DFT results

crystal, symmetry, system, method, remark, result
Na2AuH5, I4mm, -, MS2, -, volume 12 Å³/atom
Ag2Ca, No. 74, "(010) biaxial strain, ε = +3%", DFT-r2SCAN, -, lowest optical phonon at the zone centre (negative if imaginary) 57.50 cm⁻¹
AlGaIn2P4, No. 115, -, DFT-PBEsol, doubtful, mean electronic relative permittivity 10.40; long-wavelength refractive index (mean over directions) 3.225
Mg5TeSe4, No. 71, -, r²SCAN+D3(BJ), -, volume 21 Å³/atom